Simulation summary

HSE run on 4H-SiC (P63mc), O on C's site next to Ti on Si's site, 4H polytype, charge +1, spin 1/2, on the hexagonal site of C and the quasi-cubic site of Si, about Cs symmetry, nucleus: Si with 4 C at 1.85 to 1.91 Å, 3.23 Å from the atom with the most spin, mean of 2 alike finished: net spin on the atom (in its Voronoi cell) = 0.006 electrons, net s spin on the atom (in its PAW sphere) = 0.001 electrons, net p spin on the atom (in its PAW sphere) = 0.001 electrons
DD-PBE0 on HSE06 geometries run on o-HfO2 (Pca2_1), tantalum at the hafnium position, charge 0, spin 1/2, about C1 symmetry, nucleus: Hf with 7 O at 2.04 to 2.25 Å, 3.52 Å from the atom with the most spin (remark: the electron may be partly the host's own) finished: net spin on the atom (in its Voronoi cell) = 0.002 electrons